{"compound": "Co3AlSi5", "space_group": "C2/c, #15", "system": "(110) slab, film thickness 9.7 Å", "method": "PET-OMat-S (machine-learned potential)", "surface formation energy [J/m²]": 1.83}
{"compound": "MoVS3Se", "space_group": "Pmm2", "system": "neutral Cu interstitial, 24-atom cell", "method": "HSE12", "density of electronic states g(E) within roughly 0.4 eV on either side of the Fermi level [states/eV per atom]": 0.233}
{"compound": "ordered In0.75Al0.25P0.5Sb0.5", "space_group": "Amm2, #38", "method": "DFT-PBEsol", "Voigt–Reuss–Hill shear modulus [GPa]": 26.14, "Hill-averaged Young's modulus [GPa]": 67.78, "Voigt-Reuss-Hill Poisson ratio ν_VRH": 0.297, "HV (empirical estimate) [GPa]": 3.946}
{"compound": "ordered MgTe0.5Se0.5", "space_group": "P4/mmm, #123", "method": "DFT (r2SCAN)", "median optical transition energy [eV]": 5.501, "ΔE_mix vs. Fm-3m MgSe and Fm-3m MgTe [meV per atom]": 58.31}
{"compound": "InClBr2", "space_group": "P1", "system": "Se substituting for Cl (site 2 of 2), 1 in 8", "method": "r2SCAN+D3(BJ)", "substitutional energy [eV]": 2.38}
{"compound": "TaCo2Cu", "space_group": "P4/mmm, #123", "method": "hybrid DFT (HSE06)", "remark": "doubtful: the average over energy may be far from the value at the Fermi level itself, and can even change the other way", "density of electronic states g(E) within roughly 0.4 eV on either side of the Fermi level [states/eV per atom]": 0.143}
{"compound": "Cr2As", "space_group": "P4/nmm, #129", "system": "(100) slab, film thickness 5.2 Å", "method": "DFT (LDA)", "remark": "doubtful", "density of electronic states g(E) within roughly 0.2 eV on either side of the Fermi level [states/eV per atom]": 1.154, "near-EF spin polarization [%]": 6.81, "largest single-site spin moment (m_max) [Bohr magnetons]": 2.667}
{"compound": "MgCd3SSe3", "space_group": "Cm", "system": "(010) surface, 10.6 Å film", "method": "DFT (LDA)", "E_vac − E_VBM [eV]": 6.10}
{"compound": "SrAg5In", "system": "(100) thin film, film thickness ~7 Å", "method": "DFT-PBEsol", "E_vac − EF [eV]": 4.06}
{"compound": "Ru6Co6CuNi3", "space_group": "Fmm2", "method": "PET-OMat-S (machine-learned potential)", "polycrystalline transverse sound velocity [km/s]": 3.082, "Debye temperature from elastic wave velocities [K]": 445.6}
{"compound": "UO2Br", "system": "free-standing 2D crystal", "method": "DFT-PBEsol", "net magnetic moment μ [μB/atom]": 0.25}
{"compound": "ordered W1.5Mo0.5SiC3", "space_group": "P3m1, #156", "system": "V(W) (q = 0) defect (site 2 of 3), 48-atom supercell", "method": "DFT-PBEsol", "density of electronic states g(E) within roughly 0.4 eV on either side of the Fermi level [states/eV per atom]": 0.418}
{"compound": "ScPbIO6", "space_group": "P312, #149", "method": "DFT (r2SCAN)", "calculated direct band gap [eV]": 2.436}
{"compound": "Hf5Ga2Sb", "space_group": "Fmmm", "system": "As substituting for Sb, 1 in 4", "method": "OFR2", "remark": "doubtful: it includes the strain energy of another functional's geometry", "substitutional energy [eV]": -0.57}
{"compound": "NaGaO2", "space_group": "I-42d, #122", "method": "RS-DDH", "calculated largest gap near EF [eV]": 5.731, "calculated highest occupied to lowest unoccupied eigenvalue gap [eV]": 5.731}
{"compound": "wurtzite InN", "system": "Co(In) defect, sublattice concentration 1/18", "method": "DFT-PBEsol", "substitutional energy [eV]": 2.16}